Simulation summary

rock-salt YBi (Fm-3m) by CHGNet 0.3.0 (machine-learned potential) => longitudinal wave speed cL in a polycrystal 2.874 km s⁻¹, transverse sound velocity vt of the polycrystalline aggregate 1.286 km s⁻¹, θD from elastic constants 136.0 K
CsCl-type RuSi by SevenNet-l3i5 (machine-learned potential) => longitudinal wave speed cL in a polycrystal 6.650 km s⁻¹, transverse sound velocity vt of the polycrystalline aggregate 2.906 km s⁻¹, θD from elastic constants 418.7 K
TiNi2Al (Fm-3m) by MACE-MPA-0 (machine-learned potential) => longitudinal wave speed cL in a polycrystal 6.042 km s⁻¹, transverse sound velocity vt of the polycrystalline aggregate 2.954 km s⁻¹, θD from elastic constants 423.4 K [experiment: Debye temperature = 411 K (Heusler)]
cubic BaSrHfTaO6 (F-43m, #216) by MACE-MPA-0 (machine-learned potential) => longitudinal wave speed cL in a polycrystal 5.652 km s⁻¹, transverse sound velocity vt of the polycrystalline aggregate 3.069 km s⁻¹, θD from elastic constants 421.4 K
Fe7Mo (Im-3m) by MACE-MPA-0 (machine-learned potential) => longitudinal wave speed cL in a polycrystal 6.008 km s⁻¹, transverse sound velocity vt of the polycrystalline aggregate 3.123 km s⁻¹, θD from elastic constants 452.2 K
cubic ScSi3 (Pm-3m, #221), lattice fixed to that of ScGa3 by optB86b-vdW => longitudinal wave speed cL in a polycrystal 5.717 km s⁻¹, transverse sound velocity vt of the polycrystalline aggregate 3.023 km s⁻¹, θD from elastic constants 391.1 K
cubic SrCaHf2O6 (Fm-3m, #225) by MACE-MPA-0 (machine-learned potential) => longitudinal wave speed cL in a polycrystal 6.523 km s⁻¹, transverse sound velocity vt of the polycrystalline aggregate 3.700 km s⁻¹, θD from elastic constants 508.2 K
rock-salt MgS (Fm-3m) by PET-OMAD-S (machine-learned potential) => longitudinal wave speed cL in a polycrystal 7.293 km s⁻¹, transverse sound velocity vt of the polycrystalline aggregate 4.479 km s⁻¹, θD from elastic constants 568.5 K
wurtzite AlN (P63mc) by PBEsol => longitudinal wave speed cL in a polycrystal 10.54 km s⁻¹, transverse sound velocity vt of the polycrystalline aggregate 6.059 km s⁻¹, θD from elastic constants 915.6 K [experiment: longitudinal speed of sound = 11350 m/s, or 11.35 km/s, transverse speed of sound = 6333 m/s (wurtzite), Debye temperature = 1150 K (wurtzite)]
cubic Hg4Te3Se (P-43m, #215) by LDA (remark: doubtful: the k-mesh, or the interpolation on it, may be too coarse) => longitudinal wave speed cL in a polycrystal 2.832 km s⁻¹, transverse sound velocity vt of the polycrystalline aggregate 1.213 km s⁻¹, θD from elastic constants 128.3 K
fluorite-type PtAl2 (Fm-3m) by PET-MAD-S 1.6 (machine-learned potential) => longitudinal wave speed cL in a polycrystal 4.621 km s⁻¹, transverse sound velocity vt of the polycrystalline aggregate 2.041 km s⁻¹, θD from elastic constants 265.5 K
rock salt CrN by MACE-MPA-0 (machine-learned potential) (remark: not the ground state) => longitudinal wave speed cL in a polycrystal 5.555 km s⁻¹, transverse sound velocity vt of the polycrystalline aggregate 2.434 km s⁻¹, θD from elastic constants 398.6 K